Calculated properties

Crystal  Symmetry  System  Theory  DOS within ~0.4 eV of EF [states/eV per atom]
monoclinic Hf2TaTe6  C2/m  -  HISS  0.325
Pd4AgZn5  P4/mmm  Mg substituting for Ag, 1 in 4  DFT (PBEsol)  0.275